Formula & Case & Functional & Remark & Result \\
\hline
aqueous cleavage of the Si-O bond of Si(OH)3-OB(OH)3⁻ (a cluster model of borosilicate glass) by HF2⁻ with NH4⁺ & 3 additional explicit water molecules, 1 M preassociated etchant, associative pathway & LC-ωPBE-D3(BJ)/SMD//B3LYP-D4 & this method missed its lab check; in ωB97M-V/SMD it lies below a neighboring minimum, so is no barrier from that side & TS3 free energy vs. free reactants (Si-O bond rupture, 25 °C) 24.2 kJ mol⁻¹ \\
H3PO4-aided aqueous reaction of water with the SiBN model cluster Si(NH2)3-NHBH2 that breaks the Si–N bond & extra explicit waters: 3, etchant: 1 M, mechanism: associative & ωB97M-V/C-PCM//B3LYP-D4 & this method missed its lab check; in ωB97M-V/SMD it lies below a neighboring minimum, so is no barrier from that side & free energy of the H-transfer transition state TS3 relative to the isolated reactants at 25 °C -35.7 kJ mol⁻¹ \\